Relaxed structures from a DFT study of Ni on In's site at the In core of the Lomer edge dislocation in InP (F-43m)

They can include metastable forms and reference structures, such as a clean host or a free molecule. Learned potentials proposed many of the starting structures, and made any amorphous part.

The defect in the dipole's cell (In279NiP280, charge +1, net moment 2 μB), relaxed in r2SCAN:
560
Lattice="20.6708 -20.9767 -2.0937 20.6722 20.9767 2.0832 0 0 16.707" pbc="T T T"
In 20.705 -18.769 -0.005
P 22.863 -17.265 -0.006
P 18.731 -17.216 -0.005
In 21.265 -12.783 -0.007
In 25.405 -12.822 -0.013
In 17.21 -12.657 -0.003
In 13.133 -12.459 -0.003
P 27.554 -11.353 -0.009
P 23.354 -11.278 -0.01
P 19.284 -11.21 -0.005
P 11.022 -11.107 -0.001
P 15.233 -11.108 0
In 8.931 -6.947 0.003
In 13.086 -6.922 -0.009
In 17.18 -6.834 -0.008
In 21.197 -6.748 -0.006
In 25.353 -6.74 -0.008
In 29.581 -6.653 -0.008
In 33.808 -6.653 -0.009
P 10.996 -5.555 0.009
P 6.964 -5.399 -0.031
P 15.097 -5.429 -0.01
P 19.117 -5.231 -0.008
P 23.23 -5.229 -0.008
P 27.411 -5.179 -0.008
P 35.977 -5.178 -0.01
P 31.694 -5.064 -0.008
In 9.652 -1.206 -0.031
In 12.386 -1.205 0.034
In 5.718 -0.851 0.004
In 1.571 -0.771 0
In 16.318 -0.845 0.002
In 20.472 -0.769 -0.003
In 24.682 -0.74 -0.006
In 28.966 -0.652 -0.008
In 34.422 -0.652 -0.009
In 38.706 -0.74 -0.01
P 20.231 -20.213 2.083
In 19.004 -15.75 2.084
In 23.124 -15.791 2.083
P 21.112 -14.256 2.083
P 25.285 -14.324 2.082
P 17.118 -14.087 2.087
In 19.293 -9.76 2.081
In 23.367 -9.774 2.081
In 27.547 -9.802 2.08
In 11.022 -9.701 2.084
In 15.214 -9.698 2.083
P 8.916 -8.34 2.091
P 13.116 -8.323 2.083
P 17.266 -8.255 2.081
P 25.448 -8.262 2.08
P 21.314 -8.23 2.081
P 29.62 -8.21 2.08
In 11.008 -4.131 2.088
In 7.061 -4.019 2.086
In 14.984 -4.019 2.086
In 18.898 -3.771 2.084
In 23.014 -3.745 2.082
In 27.26 -3.667 2.081
In 36.127 -3.666 2.079
In 31.694 -3.513 2.08
P 9.067 -2.573 2.058
P 12.965 -2.591 2.089
P 5.253 -2.286 2.089
P 16.787 -2.282 2.085
P 20.878 -2.225 2.083
P 25.043 -2.212 2.082
P 38.343 -2.211 2.078
P 29.363 -2.121 2.081
P 34.024 -2.121 2.079
In 8.516 2.004 2.088
In 13.537 2.012 2.089
In 4.214 2.177 2.089
In 17.833 2.182 2.085
In 22.011 2.209 2.083
In 26.103 2.244 2.082
In 37.286 2.244 2.078
In 29.918 2.752 2.081
In 33.471 2.752 2.08
P 11.024 3.208 2.086
P 6.468 3.599 2.084
P 15.583 3.608 2.084
P 19.855 3.716 2.084
P 23.985 3.76 2.083
P 27.81 4.064 2.082
P 35.578 4.064 2.08
P 31.694 4.466 2.081
In 8.944 8.01 2.086
In 13.103 8.013 2.086
In 17.318 8.166 2.08
In 21.457 8.201 2.081
In 25.505 8.319 2.081
In 29.583 8.518 2.082
P 11.023 9.605 2.085
P 15.165 9.628 2.084
P 19.369 9.707 2.081
P 23.438 9.775 2.079
P 27.482 9.866 2.083
In 17.366 14.239 2.083
In 21.523 14.232 2.082
In 25.551 14.166 2.064
P 19.489 15.749 2.081
P 23.6 15.749 2.08
In 20.706 -18.769 4.171
P 22.863 -17.265 4.171
P 18.731 -17.217 4.172
In 21.262 -12.78 4.173
In 25.403 -12.821 4.176
In 17.206 -12.651 4.173
In 13.132 -12.456 4.173
P 27.553 -11.352 4.17
P 23.352 -11.276 4.173
P 19.281 -11.205 4.173
P 11.022 -11.102 4.174
P 15.228 -11.099 4.173
In 8.945 -6.928 4.174
In 13.088 -6.919 4.173
In 17.188 -6.838 4.172
In 21.202 -6.75 4.17
In 25.356 -6.742 4.169
In 29.582 -6.654 4.168
In 33.805 -6.654 4.167
P 11.012 -5.54 4.174
P 6.936 -5.435 4.174
P 15.107 -5.438 4.173
P 19.125 -5.235 4.171
P 23.234 -5.231 4.17
P 27.413 -5.18 4.169
P 35.974 -5.179 4.167
P 31.693 -5.064 4.168
In 9.648 -1.229 4.173
In 12.387 -1.229 4.173
In 5.719 -0.85 4.175
In 1.567 -0.772 4.176
In 16.32 -0.846 4.172
In 20.476 -0.771 4.171
In 24.685 -0.741 4.17
In 28.967 -0.653 4.169
In 34.421 -0.653 4.168
In 38.702 -0.741 4.167
P 7.935 0.61 4.175
P 14.103 0.611 4.173
P 3.753 0.733 4.176
P 18.29 0.734 4.172
P 22.483 0.763 4.171
P 26.698 0.822 4.17
P 36.689 0.823 4.167
P 30.577 1.37 4.169
P 32.811 1.37 4.168
In 11.024 4.808 4.174
In 6.661 5.096 4.175
In 15.39 5.105 4.173
In 19.595 5.193 4.172
In 23.712 5.226 4.171
In 27.696 5.499 4.17
In 35.692 5.498 4.169
In 31.694 5.819 4.169
P 8.922 6.442 4.174
P 13.125 6.444 4.173
P 17.436 6.661 4.172
P 21.609 6.728 4.172
P 25.597 6.888 4.17
P 29.589 7.128 4.171
P 33.8 7.128 4.169
In 11.023 11.169 4.173
In 15.171 11.179 4.172
In 19.355 11.21 4.171
In 23.431 11.228 4.164
In 27.489 11.269 4.171
P 17.269 12.718 4.171
P 25.457 12.738 4.156
P 13.096 12.768 4.173
P 21.406 12.752 4.169
In 19.701 17.233 4.172
In 23.815 17.206 4.172
P 21.836 18.752 4.171
P 20.235 -20.214 6.26
In 19.007 -15.751 6.26
In 23.13 -15.795 6.262
P 21.116 -14.259 6.261
P 25.298 -14.337 6.267
P 17.12 -14.089 6.259
In 19.292 -9.759 6.262
In 23.364 -9.769 6.259
In 27.548 -9.8 6.258
In 11.022 -9.701 6.263
In 15.213 -9.697 6.262
P 8.916 -8.34 6.257
P 13.116 -8.322 6.264
P 17.265 -8.254 6.264
P 25.449 -8.26 6.259
P 21.312 -8.226 6.261
P 29.62 -8.208 6.257
In 11.008 -4.131 6.26
In 7.062 -4.019 6.262
In 14.984 -4.019 6.26
In 18.898 -3.771 6.259
In 23.014 -3.745 6.258
In 27.26 -3.667 6.257
In 36.127 -3.667 6.256
In 31.694 -3.514 6.257
P 9.067 -2.573 6.289
P 12.965 -2.591 6.258
P 5.253 -2.286 6.261
P 16.787 -2.282 6.26
P 20.878 -2.225 6.26
P 25.043 -2.212 6.259
P 38.343 -2.212 6.255
P 29.363 -2.121 6.258
P 34.024 -2.121 6.256
In 8.516 2.004 6.261
In 13.537 2.012 6.257
In 4.214 2.177 6.263
In 17.833 2.182 6.258
In 22.011 2.209 6.259
In 26.102 2.244 6.259
In 37.286 2.244 6.255
In 29.918 2.752 6.257
In 33.471 2.751 6.257
P 11.024 3.208 6.262
P 6.468 3.599 6.266
P 15.583 3.608 6.261
P 19.855 3.715 6.26
P 23.985 3.76 6.259
P 27.81 4.064 6.258
P 35.578 4.063 6.256
P 31.694 4.465 6.257
In 8.944 8.011 6.262
In 13.103 8.013 6.261
In 17.319 8.167 6.264
In 21.461 8.207 6.261
In 25.503 8.32 6.259
In 29.584 8.522 6.258
P 11.023 9.606 6.262
P 15.165 9.628 6.261
P 19.37 9.709 6.262
P 23.442 9.785 6.259
P 27.479 9.868 6.258
In 25.528 14.141 6.258
In 17.361 14.237 6.261
In 21.514 14.229 6.259
P 19.481 15.747 6.26
P 23.59 15.742 6.259
In 20.714 -18.77 8.348
P 18.737 -17.218 8.349
In 21.265 -12.782 8.348
In 25.403 -12.815 8.347
In 17.21 -12.656 8.348
In 13.133 -12.459 8.349
P 27.555 -11.351 8.347
P 23.351 -11.273 8.347
P 19.283 -11.209 8.348
P 11.022 -11.107 8.348
P 15.232 -11.108 8.345
In 8.931 -6.946 8.346
In 21.196 -6.747 8.349
In 25.353 -6.739 8.347
In 29.581 -6.653 8.346
In 33.808 -6.652 8.345
P 10.996 -5.555 8.339
P 23.23 -5.229 8.349
P 27.411 -5.179 8.347
P 35.977 -5.178 8.345
P 31.694 -5.063 8.345
In 12.386 -1.205 8.313
In 5.718 -0.851 8.346
In 16.318 -0.845 8.343
In 20.472 -0.77 8.346
In 24.682 -0.74 8.347
In 28.966 -0.653 8.346
In 34.422 -0.653 8.345
In 38.706 -0.74 8.343
P 18.285 0.736 8.348
P 22.479 0.763 8.348
P 26.697 0.822 8.347
P 36.691 0.822 8.344
P 30.577 1.37 8.345
P 32.811 1.37 8.345
In 11.022 4.818 8.342
In 19.59 5.19 8.349
In 23.709 5.225 8.348
In 27.695 5.498 8.346
In 35.693 5.498 8.345
In 31.694 5.819 8.345
P 13.125 6.446 8.35
P 21.605 6.725 8.348
P 25.595 6.886 8.347
P 29.588 7.128 8.344
P 33.8 7.127 8.344
In 11.023 11.171 8.35
In 15.171 11.18 8.35
In 27.49 11.269 8.345
P 21.407 12.754 8.35
In 19.702 17.233 8.348
In 23.815 17.206 8.345
P 21.836 18.752 8.348
P 22.877 -17.273 8.35
In 13.086 -6.922 8.356
In 17.18 -6.834 8.353
P 6.965 -5.399 8.38
P 15.097 -5.429 8.356
P 19.116 -5.23 8.351
In 9.653 -1.206 8.377
In 1.572 -0.771 8.352
P 7.93 0.614 8.359
P 14.106 0.622 8.352
P 3.756 0.735 8.352
In 6.674 5.073 8.368
In 15.381 5.093 8.356
P 8.921 6.443 8.352
P 17.428 6.654 8.353
In 19.356 11.213 8.35
In 23.432 11.23 8.353
P 17.269 12.719 8.35
P 25.458 12.739 8.361
P 13.096 12.77 8.35
P 20.264 -20.22 10.436
In 19.007 -15.751 10.436
In 23.13 -15.793 10.436
P 21.116 -14.259 10.436
P 25.291 -14.327 10.435
P 17.12 -14.089 10.437
In 19.297 -9.763 10.437
In 23.366 -9.769 10.435
In 27.549 -9.799 10.435
In 11.021 -9.71 10.438
In 15.223 -9.71 10.434
P 8.918 -8.345 10.436
P 13.122 -8.341 10.432
P 17.269 -8.26 10.437
P 25.449 -8.26 10.435
P 21.313 -8.227 10.436
P 29.621 -8.207 10.434
In 10.992 -4.198 10.445
In 14.989 -4.02 10.45
In 18.885 -3.767 10.439
In 23.005 -3.742 10.437
In 27.256 -3.665 10.435
In 36.135 -3.665 10.433
In 31.695 -3.513 10.434
P 12.921 -2.622 10.383
P 5.289 -2.271 10.447
P 16.768 -2.267 10.444
P 20.863 -2.22 10.438
P 25.035 -2.211 10.436
P 38.356 -2.211 10.433
P 29.36 -2.121 10.435
P 34.029 -2.121 10.434
In 13.486 2.011 10.432
In 4.232 2.171 10.443
In 17.813 2.182 10.433
In 22.002 2.208 10.435
In 26.099 2.244 10.435
In 37.29 2.244 10.432
In 29.918 2.752 10.433
In 33.471 2.752 10.433
P 11.019 3.225 10.431
P 15.554 3.589 10.448
P 19.842 3.71 10.438
P 23.979 3.758 10.437
P 27.808 4.063 10.434
P 35.58 4.063 10.433
P 31.694 4.465 10.433
In 8.947 8.013 10.439
In 13.101 8.015 10.437
In 17.319 8.169 10.438
In 21.457 8.202 10.437
In 25.505 8.319 10.435
In 29.583 8.518 10.433
P 11.023 9.609 10.439
P 15.164 9.629 10.438
P 19.37 9.709 10.438
P 23.438 9.776 10.438
P 27.482 9.866 10.433
In 17.366 14.24 10.439
In 21.523 14.233 10.438
P 19.489 15.75 10.439
P 23.601 15.749 10.438
In 7.136 -3.958 10.461
In 8.556 1.952 10.468
P 6.503 3.563 10.464
In 25.552 14.166 10.453
P 9.172 -2.473 10.608
In 20.714 -18.77 12.524
P 22.877 -17.273 12.521
P 18.737 -17.219 12.524
In 21.265 -12.782 12.524
In 25.403 -12.815 12.523
In 17.21 -12.656 12.526
In 13.134 -12.46 12.526
P 27.555 -11.351 12.523
P 23.351 -11.274 12.523
P 19.283 -11.209 12.525
P 11.022 -11.109 12.527
P 15.232 -11.107 12.526
In 8.934 -6.952 12.528
In 13.108 -6.956 12.527
In 17.193 -6.842 12.526
In 21.2 -6.749 12.525
In 25.354 -6.74 12.523
In 29.582 -6.652 12.523
In 33.809 -6.652 12.522
P 11.023 -5.59 12.527
P 6.964 -5.408 12.528
P 15.104 -5.444 12.526
P 19.12 -5.231 12.525
P 23.231 -5.228 12.524
P 27.411 -5.178 12.523
P 35.98 -5.178 12.521
P 31.695 -5.063 12.522
In 12.32 -1.456 12.527
Ni 9.4 -1.441 12.527
In 1.611 -0.771 12.53
In 5.827 -0.845 12.529
In 16.225 -0.841 12.526
In 20.432 -0.769 12.525
In 24.666 -0.739 12.524
In 28.961 -0.652 12.523
In 34.427 -0.652 12.521
In 38.721 -0.739 12.52
P 8.202 0.408 12.528
P 13.886 0.554 12.526
P 3.825 0.715 12.529
P 18.215 0.728 12.525
P 22.45 0.759 12.524
P 26.686 0.82 12.524
P 36.702 0.82 12.52
P 30.577 1.369 12.522
P 32.811 1.369 12.522
In 11.025 4.817 12.527
In 6.667 5.092 12.528
In 15.381 5.101 12.526
In 19.588 5.19 12.525
In 23.709 5.225 12.524
In 27.695 5.497 12.522
In 35.694 5.497 12.521
In 31.695 5.818 12.521
P 8.923 6.445 12.528
P 13.124 6.449 12.527
P 17.429 6.657 12.526
P 21.603 6.722 12.525
P 25.596 6.885 12.523
P 29.588 7.126 12.521
P 33.801 7.127 12.521
In 11.024 11.172 12.527
In 15.171 11.18 12.527
In 19.357 11.213 12.526
In 23.429 11.225 12.526
In 27.492 11.264 12.523
P 17.271 12.719 12.527
P 25.458 12.73 12.529
P 13.097 12.77 12.527
P 21.408 12.755 12.526
In 19.719 17.237 12.526
In 23.848 17.21 12.525
P 21.863 18.753 12.527
P 9.171 -2.473 14.446
P 20.235 -20.214 14.613
In 19.007 -15.752 14.612
In 23.131 -15.795 14.609
P 21.117 -14.26 14.611
P 25.298 -14.338 14.603
P 17.121 -14.089 14.614
In 19.297 -9.763 14.614
In 23.365 -9.77 14.612
In 27.549 -9.8 14.611
In 11.021 -9.71 14.616
In 15.223 -9.71 14.618
P 8.918 -8.345 14.619
P 13.122 -8.341 14.621
P 17.269 -8.26 14.615
P 25.449 -8.261 14.611
P 21.313 -8.227 14.613
P 29.621 -8.208 14.611
In 10.991 -4.198 14.61
In 7.135 -3.958 14.595
In 14.989 -4.02 14.603
In 18.885 -3.767 14.612
In 23.005 -3.742 14.612
In 27.256 -3.665 14.611
In 36.135 -3.665 14.609
In 31.695 -3.513 14.61
P 5.288 -2.271 14.611
P 16.768 -2.267 14.607
P 20.863 -2.22 14.611
P 25.035 -2.211 14.611
P 38.356 -2.211 14.608
P 29.36 -2.12 14.611
P 34.029 -2.121 14.609
In 8.556 1.952 14.588
In 13.486 2.011 14.621
In 4.232 2.171 14.615
In 17.813 2.182 14.617
In 22.002 2.208 14.613
In 26.099 2.244 14.612
In 37.29 2.244 14.608
In 29.918 2.752 14.611
In 33.471 2.752 14.61
P 11.019 3.225 14.623
P 6.503 3.562 14.592
P 15.554 3.588 14.604
P 19.842 3.709 14.611
P 23.979 3.758 14.612
P 27.809 4.062 14.61
P 35.58 4.063 14.609
P 31.695 4.465 14.61
In 8.947 8.013 14.616
In 13.101 8.015 14.617
In 17.319 8.169 14.614
In 21.456 8.201 14.613
In 25.505 8.318 14.611
In 29.584 8.515 14.611
P 11.024 9.608 14.616
P 15.164 9.628 14.615
P 19.37 9.709 14.613
P 23.438 9.774 14.612
P 27.482 9.864 14.611
In 17.368 14.24 14.614
In 21.527 14.234 14.613
In 25.551 14.16 14.612
P 19.493 15.75 14.614
P 23.607 15.75 14.613
P 12.92 -2.622 14.67
P 7.93 0.614 16.697
P 14.106 0.622 16.701
P 3.756 0.735 16.706
P 18.285 0.737 16.702
P 22.479 0.763 16.701
P 26.697 0.822 16.7
P 36.691 0.823 16.697
P 30.577 1.37 16.699
P 32.811 1.37 16.699
In 11.022 4.817 16.713
In 6.675 5.072 16.689
In 15.381 5.092 16.696
In 19.589 5.188 16.7
In 23.71 5.224 16.7
In 27.696 5.497 16.699
In 35.694 5.497 16.698
In 31.695 5.818 16.699
P 8.921 6.443 16.703
P 13.125 6.445 16.704
P 17.427 6.653 16.698
P 21.604 6.722 16.7
P 25.596 6.885 16.7
P 29.589 7.126 16.7
P 33.801 7.127 16.699
In 11.024 11.171 16.705
In 15.171 11.18 16.703
In 19.357 11.213 16.701
In 23.429 11.225 16.698
In 27.492 11.264 16.7
P 17.271 12.719 16.702
P 25.458 12.729 16.694
P 13.097 12.77 16.704
P 21.409 12.754 16.7
In 19.719 17.237 16.701
In 23.847 17.21 16.701
P 21.863 18.753 16.699
